Calculated properties

formula & case & method & remark & result \\
\hline
added chlorine atom in amorphous W$_{2}$N & in one cell, at the highest saddle of the easiest endless path, with nearby atoms W 2.38, W 2.39, W 2.46, N 2.54, N 2.58, N 2.63, W 2.84, W 2.89, W 2.97 Å away, without zero-point energy & r²SCAN & not checked against measurements; the glass itself settled at a site, which makes this unsure; a cell of the glass isn't fully settled; the settled glass's own saddles weren't calculated, which makes the barrier unsure; a most stable site has a host atom moved to another place, and a lower one may have been missed; an unconverged hop may be higher; for H in metallic glasses such barriers are mostly above the measured ones; a learned potential made the glass & activation energy of diffusion 4.38 eV \\
Ti_5 on clean RuAl(110) & lowest flat-lying form & PBEsol & - & shortest Ti-Ti distance within the cluster 2.66 Å; shortest distance to a surface Ru atom 2.18 Å; net Bader charge on the cluster 3.16 e; net Hirshfeld spin moment on the cluster 1.8 μB; adhesion energy against the free cluster frozen in this shape (positive if bound) 21.47 eV \\
H-covered Si(001)-2×1, strained by +1.5% in its plane & neutral N atom on Si's site, 2.44 nm² cell & r²SCAN+rVV10 & this method missed its lab check & segregation energy from the ninth atomic layer to the top atomic layer, with that site's H gone to the gas as ½ H2 (negative if favourable) -1.32 eV \\
gaseous AlH(OH2) & name: aquahydridoaluminium & binary-encounter-Bethe (BEB) theory on G0W0 levels//ωB97X-D3(BJ) & not checked against measurements; a structure keeps a stray imaginary mode & total electron-impact ionization cross section at 50 eV 7.68 Å²; total electron-impact ionization cross section at 70 eV 7.45 Å²; total electron-impact ionization cross section at 100 eV 6.80 Å²; total electron-impact ionization cross section at 200 eV 5.01 Å²; total electron-impact ionization cross section at 500 eV 2.81 Å²; total electron-impact ionization cross section at 1000 eV 1.68 Å² \\
(0001) surface of GaN with an Cl : top-Ga ratio of 3 : 4 & etch step *GaCl2 + *N + HF(g) + H2O(g) → *GaCl2-F + *N-H + H2O(g), where F is shared with Ga (HF splitting its H-F bond over GaCl2 and N, with H2O as the proton's relay), 1.05 nm² cell & r²SCAN+rVV10 & other bonds change too; the polar slab has an unscreened field; the product isn't quite the equation's & zero-point correction to the reaction energy (from the separated reactants to the separated products) 0.13 eV \\
NH$_{2}$ on the (321) surface of molybdenum precovered with 1.2 C$_{6}$H$_{6}$ species per nm² & 1.67 nm² cell & rev-vdW-DF2 & - & net Bader charge on the adsorbate -0.52 e; work function change on adsorption -0.17 eV; highest harmonic wavenumber of the adsorbate 3424 cm-1 \\
fluorite calcium fluoride & Ga-for-Ca substitution (Ga$_{Ca}$) & DD-RSH-CAM & - & distance from the Ga atom to its nearest neighbour, F (charge -3) 2.44 Å; displacement of the Ga atom from the lattice site (charge -3) 0.80 Å \\
ZnO(0001) (wurtzite, hydroxylated, 5.6 bridging OH/nm²) & surface Zn atom (bonded to 3 O, and to C of the adsorbate; 1.0 Å below the adsorbate-free surface's top heavy atom) beside reacted AlMe3 (split into C2H6Al (on O) and CH3 (on Zn)), coverage 0.92 per nm² & r²SCAN ΔSCF on r²SCAN+rVV10 geometries & its lab check passed, but had no case like this; the slab has an unscreened polarization field; the slab's own field lowers the top's lines by roughly 0.2 eV against the substrate's; other products may be lower & core-level Zn 2p3/2 binding-energy shift (relative to the substrate's own line) -0.31 eV; initial-state part of the Zn 2p3/2 shift (relative to the substrate's own line) -0.11 eV \\